Simulation summary

Within DD-PBE0 on HSE06 geometries, Fe on Ga's site next to Mg on Ga's site in β-Ga2O3 in C2/m (charge -1, spin 5/2, on the Ga site with 6 O at a mean 2.00 Å and the Ga site with 6 O at a mean 2.00 Å, about C1 symmetry) is found to have a net spin on all the Fe atoms of 4.31 electrons, a net spin on all the Ga atoms of 0.04 electrons, a net spin on all the Mg atoms of 0.00 electrons and a net spin on all the O atoms of 0.65 electrons.